Calculations on AgY2Ge2 (space group P4/mbm, No. 127) with DFT (PBE) yield an enthalpy of formation of -0.73 eV/atom.
With DFT-LDA, we obtain for Nb3WO8 (space group Cmmm, No. 65) an enthalpy of formation of -2.82 eV/atom.
With DFT (PBEsol), we obtain for cubic perovskite PbSnO3 an enthalpy of formation of -1.43 eV/atom.
With r2SCAN+SOC, we obtain for antifluorite Mg2Sn an enthalpy of formation of -0.24 eV/atom. Experiment gives it a formation enthalpy of -76.57 kJ/mol, or -0.2645 eV/atom (antifluorite, 300 K).
Calculations on ordered Ni2Ge0.5Si0.5 (space group P-6m2, No. 187) with DFT (PBE) yield an enthalpy of formation of -0.38 eV/atom.
With DFT (PBEsol), we obtain for Pt3Si7 (space group Im-3m, No. 229) (remark: doubtful: it includes the strain energy of another functional's geometry) an enthalpy of formation of -0.22 eV/atom.
Calculations on WReSe2Te2 (space group P3m1, No. 156) with rev-vdW-DF2 yield an enthalpy of formation of -0.09 eV/atom.
With LAK, we obtain for Mg3Zn4O7 (space group Cm, No. 8) (Cm configuration, 52% heteroatomic pairs) (remark: doubtful: it includes the strain energy of another functional's geometry) an enthalpy of formation of -2.28 eV/atom.
With PET-MAD-S 1.6 (machine-learned potential), we obtain for In6N2As3Sb (space group P3m1, No. 156) an enthalpy of formation of -0.02 eV/atom.
With DFT-LDA, we obtain for NbW2ReS8 (space group Pmm2, No. 25) (remark: doubtful: it includes the strain energy of another functional's geometry) an enthalpy of formation of -0.97 eV/atom.
Calculations on LaSc4InN6 (space group C2/m, No. 12) with DFT-LDA (remark: doubtful: it includes the strain energy of another functional's geometry) yield an enthalpy of formation of -1.67 eV/atom.
With DFT-LDA, we obtain for BaSrV2O6 (space group P4/mmm) (remark: doubtful: it includes the strain energy of another functional's geometry) an enthalpy of formation of -3.37 eV/atom.
Calculations on TiSnNbSe6 (space group Cm, No. 8) with PBE+D3(BJ) yield an enthalpy of formation of -0.74 eV/atom.
Calculations on ilmenite-type MnGeO3 (space group R-3) with DFT (PBEsol) yield an enthalpy of formation of -1.63 eV/atom.
With DFT (PBEsol), we obtain for InTl2GaSe4 (space group P2/m, No. 10) an enthalpy of formation of -0.43 eV/atom.
With DFT (PBEsol), we obtain for Mg3CdZn2S6 (space group P3m1, No. 156) an enthalpy of formation of -1.06 eV/atom.